Calculated properties

At the r2SCAN+rVV10 level, AuLa2Te5Y (space group Cmc21, no. 36) shows an effective electron mass in the a direction of 0.32 m_0, an electron m* (∥ c) of 0.56 m_0 and an electron effective mass along the b axis of 0.75 m_0.
At the DFT (r2SCAN) level, AuBIr (space group Fddd, no. 70) shows an interband contribution to ε_2 at 0.5 eV of 62, an interband contribution to ε_2 at 0.75 eV of 36, an interband contribution to ε_2 at 1 eV of 23, an interband contribution to ε_2 at 1.25 eV of 21, an interband contribution to ε_2 at 1.5 eV of 21 and an interband contribution to ε_2 at 2 eV of 22.